Computed values

With PBEsol, Reuss's bound at 300 K, we obtain for Lu3Pd3Bi2As in P-62m a PBEsol-calculated K_Reuss at room temperature of 92.1 GPa. Calculations on MgBe₂N₂ in P3̄m1 with PBEsol, Reuss's bound at 300 K yield a PBEsol-calculated K_Reuss at room temperature of 180 GPa. With PBEsol, Reuss's bound at 300 K, we obtain for NbBeB in I4₁md a PBEsol-calculated K_Reuss at room temperature of 230 GPa. With PBEsol, Reuss's bound at 300 K, we obtain for ScMg₄Rh₆P₆ in Im3̄m a PBEsol-calculated K_Reuss at room temperature of 140.1 GPa. With PBEsol, Reuss's bound at 300 K, we obtain for Ti₂WAl in Fm3̄m a PBEsol-calculated K_Reuss at room temperature of 164 GPa. With PBEsol, Reuss's bound at 300 K, we obtain for Zn2Al in Cmmm a PBEsol-calculated K_Reuss at room temperature of 78 GPa. Calculations on ordered Hf₀.₄Zr₀.₆Si in Cmcm with PBEsol, Reuss's bound at 300 K yield a PBEsol-calculated K_Reuss at room temperature of 150.6 GPa. With PBEsol, Reuss's bound at 300 K, we obtain for BaTaNbO6 in P63 a PBEsol-calculated K_Reuss at room temperature of 79.7 GPa. With PBEsol, Reuss's bound at 300 K, we obtain for PmErIn₂Te₄ in R3̄m a PBEsol-calculated K_Reuss at room temperature of 30 GPa. Calculations on YbAg₅ in P6₃mc with PBEsol, Reuss's bound at 300 K yield a PBEsol-calculated K_Reuss at room temperature of 83.5 GPa. With PBEsol, Reuss's bound at 300 K, we obtain for Mg₄Rh₇As₆ in Im3̄m a PBEsol-calculated K_Reuss at room temperature of 145.1 GPa. With PBEsol, Reuss's bound at 300 K, we obtain for CrB-type HfAl a PBEsol-calculated K_Reuss at room temperature of 118.6 GPa. With PBEsol, Reuss's bound at 300 K, we obtain for Zr2Ga in I4/mcm a PBEsol-calculated K_Reuss at room temperature of 110.9 GPa. With PBEsol, Reuss's bound at 300 K, we obtain for HfZr₂S in P6̄m2 a PBEsol-calculated K_Reuss at room temperature of 116 GPa. With PBEsol, Reuss's bound at 300 K, we obtain for CaZn in Pm3̄m a PBEsol-calculated K_Reuss at room temperature of 34 GPa. With PBEsol, Reuss's bound at 300 K, we obtain for ZrPtSi in F4̄3m a PBEsol-calculated K_Reuss at room temperature of 164 GPa. Calculations on B2 TmTl with PBEsol, Reuss's bound at 300 K yield a PBEsol-calculated K_Reuss at room temperature of 61 GPa. With PBEsol, Reuss's bound at 300 K, we obtain for CaOsSi₃ in I4mm a PBEsol-calculated K_Reuss at room temperature of 107.2 GPa. Calculations on LiCuAl in P6̄2m with PBEsol, Reuss's bound at 300 K yield a PBEsol-calculated K_Reuss at room temperature of 73 GPa. With PBEsol, Reuss's bound at 300 K, we obtain for YbCuAs in P63/mmc a PBEsol-calculated K_Reuss at room temperature of 69 GPa. With PBEsol, Reuss's bound at 300 K, we obtain for Zr₅AlSn₃ in P6₃/mcm a PBEsol-calculated K_Reuss at room temperature of 112.2 GPa. Calculations on YAlGe in Cmcm with PBEsol, Reuss's bound at 300 K yield a PBEsol-calculated K_Reuss at room temperature of 84 GPa. Calculations on CoAl₃O₆ in R3 with PBEsol, Reuss's bound at 300 K yield a PBEsol-calculated K_Reuss at room temperature of 238 GPa. With PBEsol, Reuss's bound at 300 K, we obtain for Cu₆P₂S in Immm a PBEsol-calculated K_Reuss at room temperature of 114.4 GPa. With PBEsol, Reuss's bound at 300 K, we obtain for ScAl₂C₂ in P3̄m1 a PBEsol-calculated K_Reuss at room temperature of 157.8 GPa. Calculations on HoZn2 in Imma with PBEsol, Reuss's bound at 300 K yield a PBEsol-calculated K_Reuss at room temperature of 73 GPa. Calculations on Zr₃O in P6₃22 with PBEsol, Reuss's bound at 300 K yield a PBEsol-calculated K_Reuss at room temperature of 139 GPa. With PBEsol, Reuss's bound at 300 K, we obtain for Nb₃AuZn in P2₁3 a PBEsol-calculated K_Reuss at room temperature of 181.9 GPa. With PBEsol, Reuss's bound at 300 K, we obtain for W₂Mo in P3̄m1 a PBEsol-calculated K_Reuss at room temperature of 304 GPa. With PBEsol, Reuss's bound at 300 K, we obtain for rock-salt ScP in Fm-3m a PBEsol-calculated K_Reuss at room temperature of 100 GPa. Calculations on BaAl₄ in I4/mmm with PBEsol, Reuss's bound at 300 K yield a PBEsol-calculated K_Reuss at room temperature of 51.7 GPa. With PBEsol, Reuss's bound at 300 K, we obtain for MoCrC₂ in P6̄m2 a PBEsol-calculated K_Reuss at room temperature of 351 GPa.